Computed values

Formula & Space group & System & Functional & Remark & Result \\
\hline
reaction ZrCpCl3* → ZrCl3* + (Cp)* on Si-terminated ZrSi2(021) (axes c < a < b) & - & - & rev-vdW-DF2 & this method puts whole depositions too far uphill & reaction energy (each species adsorbed separately) 0.04 eV \\
SiGe (F-43m) at a substitutional Mg doping level of 7.3×10²⁰ cm⁻³ (Ge-site dopant fraction x = 3.12%) & - & ordered alloy, neutral dopants in a periodic supercell, undoped r2SCAN lattice parameters, without SOC & HSE06 on r2SCAN geometries & not checked against measurements; a negative gap means that bands overlap; its carriers are neither clearly free nor bound & calculated gap between the doped cell's filled and empty bands (at the sampled k-points) -0.326 eV \\
(2×1)-reconstructed Ge(100) surface with each dimer atom capped by a single H & - & ordered monolayer of the alkene C13H27N (Ge-H* + R-CH=CH2 → Ge-CH2CH2R*, R = 11-aminoundecyl), 1-molecule cell, 3.13 molecules/nm² & rev-vdW-DF2 & this kind of calculation missed its lab check; such changes were mostly too negative & change in work function on coating (the step in the vacuum level, with no band bending) -1.31 eV \\
hydroxylated α-Al$_{2}$O$_{3}$(0001) with a bridging OH density of 15.3 nm⁻² & - & band of the O-H stretch of weakly hydrogen-bonded OH bonded to two Al (the higher in wavenumber of 2 such; one mode per cell) at the reacting site before the step O-SiMe3* + AlMe3 → O-AlMe2* + SiMe4 (earlier: SiMe3(NMe2) binds at O-H and loses NMe2 as HNMe2), lateral cell size 1.4 nm² & PBEsol & not checked against measurements; rough, from few k-points & infrared intensity (per cell, summed over both in-plane directions) 18 km/mol \\
O diffusion along the Σ7 (111) twist grain boundary in fcc Cu & - & - & r2SCAN & this method missed its lab check & activation energy including any defect formation (along [3-2-1]) 0.90 eV; activation energy including any defect formation (along [14-5]) 0.90 eV; activation energy in the easiest direction minus the bulk's 0.30 eV; activation energy in the easiest direction minus the bulk's, plus the segregation energy -0.48 eV \\
amorphous oxide with a metal composition of In:Ga:Zn = 1:1:4 & - & O atom (bonded to 1 Ga and 2 Zn; 2.65 Å from the defect) at an O vacancy holding two H (charge 0; as two H on metals; the missing O was bonded to 2 In and 2 Zn; nearest metals In at 2.0 Å, Zn at 2.1 Å, Zn at 2.2 Å, In at 2.9 Å and Ga at 3.1 Å) & HSE06 on r2SCAN geometries & such values missed their lab check; a learned potential made the glass & quadrupole coupling C_Q of ¹⁷O 5.01 MHz \\
Lu-doped polar orthorhombic Hf$_{0.5}$Zr$_{0.5}$O$_{2}$ (Pca2₁) with Lu on 6.25% of cation sites and charge-compensating vacancies on 1.56% of O sites & - & +2% biaxially strained (111) film, disorder represented by a single Hf$_{15}$Zr$_{15}$Lu$_{2}$O$_{63}$ SQS, concerted polarization flip along the tetragonal pathway & HSE06 on r2SCAN+rVV10 geometries & - & calculated band gap (at the transition state) 5.26 eV \\
hexagonal La$_{2}$O$_{3}$ & - & Zr$_{\mathrm{La}}$–Al$_{\mathrm{La}}$ pair, charge 0, spin 1/2, about Cs symmetry, nucleus: Zr with 5 O at 2.05 to 2.34 Å and 1 Al at 3.12 Å, part of the defect and with the most spin & PBEsol on HSE06 geometries & not checked against measurements; this charge is never the stable one & quadrupole coupling eQVzz/h of ⁹¹Zr -69.1 MHz \\
β-ZrF$_{4}$(100) with one extra ZrF$_{4}$ unit & - & added Zr atom (originally bonded to 6 F) carrying 2 I (the surface has 2 F fewer), lateral cell area of 1.54 nm² & r2SCAN+rVV10 & - & Bader charge of the Zr atom 2.58 e; total Bader charge of the ligands -0.96 e; outward displacement of the Zr atom 0.26 Å; length of the Zr atom's shortest bond to the surface 2.07 Å; number of the Zr atom's remaining bonds to the surface 3 \\
baddeleyite-type HfO$_{2}$ & - & Rh$_{\mathrm{Hf}}$ defect, charge +2, spin 3/2, about C1 symmetry, nucleus: Hf with 7 O at 2.02 to 2.27 Å, 3.88 Å from the atom with the most spin & PBEsol on HSE06 geometries & hardly checked against measurements for such a metal; a lower, rearranged state exists; the isotropic part lacks core polarization & isotropic ¹⁷⁷Hf hyperfine coupling a -3.04 MHz; axial ¹⁷⁷Hf hyperfine coupling b (A∥ = a + 2b) -0.14 MHz \\
a-GaZnO (Ga:Zn = 2:1) & - & Ga atom (with a share of the trapped electrons; neighbours O at 1.89, 1.90 and 1.99 Å; nearest metal Zn at 2.43 Å; 3.12 Å from the defect) at interstitial H (charge -1; as a hydroxyl; nearest metals Ga at 2.4 Å, Zn at 2.7 Å, Ga at 2.8 Å, Ga at 3.0 Å and Ga at 3.0 Å) & r2SCAN & not checked against measurements; a learned potential made the glass; metals trap two of the electrons; without the cell's charged background, about 0.2 eV higher per unit of positive charge; with the core hole its sign may differ & initial-state Ga 1s binding-energy shift (relative to its element's mean in the defect-free film) -0.24 eV; initial-state Ga 1s binding-energy shift (relative to the same atom without the defect) -0.08 eV \\
(CH$_{3}$)$_{3}$CNH$_{2}$ on acac-precovered Mo(110) (2.3 acac/nm²) & - & 1.75 nm² cell, acac: acetylacetonate & optB88-vdW//rev-vdW-DF2 & the same calculation in rev-vdW-DF2 missed its lab check on clean surfaces; the layer has a lower arrangement that the search missed & adsorption energy (negative if bound) -1.00 eV \\
amorphous In-Ga-Zn oxide (In:Ga:Zn = 2:1:3) & - & O atom (bonded to 2 In and 2 Zn; 3.72 Å from the defect) at an O vacancy holding one H (charge -1; as H on metal; the missing O was bonded to 1 In and 3 Zn; nearest metals Zn at 2.0 Å, Zn at 2.2 Å, In at 2.2 Å, Zn at 2.4 Å and Zn at 3.2 Å) & r2SCAN & such values missed their lab check; a learned potential made the glass; it may ionize in a larger cell; metals trap two of the electrons, and in HSE06 such forms are almost never as stable as charge +1 & quadrupole coupling C_Q of ¹⁷O 2.09 MHz; field-gradient asymmetry η 0.47 \\
TaN & P-6m2 & P trapped at a vacancy of N, P next to 6 Ta and 8 N & RPBE on rescaled r2SCAN geometries & not checked against measurements; the small cell strains the interstitial, raising its energy & binding energy of interstitial P to the vacancy (positive if they attract, without zero-point energy) 8.31 eV; binding energy of interstitial P to the vacancy (positive if they attract, with zero-point energy from r2SCAN) 8.30 eV \\
α-cristobalite SiO2(101) with 4.9 single silanols per nm² & - & O atom (in C8H21HfO4; bonded to C and Hf; one of 3 alike) of reacted Hf(OEt)4 (turned into C8H21HfO4 (with H from the slab, on O)), coverage 0.61 per nm² & r2SCAN ΔSCF on r2SCAN+rVV10 geometries & not checked against measurements; other products may be lower & core-level O 1s binding-energy shift (relative to O bonded to C and Hf in gaseous Hf(OEt)4, a mean over 4 such atoms) -0.46 eV; initial-state part of the O 1s shift (relative to O bonded to C and Hf in gaseous Hf(OEt)4, a mean over 4 such atoms) 0.14 eV; final-state (screening) part of the O 1s shift (relative to O bonded to C and Hf in gaseous Hf(OEt)4, a mean over 4 such atoms) -0.60 eV \\
amorphous oxide with a metal composition of In:Ga:Zn = 1:4:1 & - & O atom (bonded to 1 In and 2 Ga; 3.20 Å from the defect) at an O vacancy holding two H (charge 0; as two H on metals; the missing O was bonded to 3 Ga; nearest metals Ga at 2.1 Å, Ga at 2.3 Å, Ga at 2.9 Å, Zn at 3.0 Å and Ga at 3.2 Å) & r2SCAN & not checked against measurements; a learned potential made the glass; includes a lasting rearrangement of the glass; with the core hole its sign may differ & initial-state O 1s binding-energy shift (relative to its element's mean in the defect-free film) 0.39 eV; initial-state O 1s binding-energy shift (relative to the same atom without the defect) -0.04 eV \\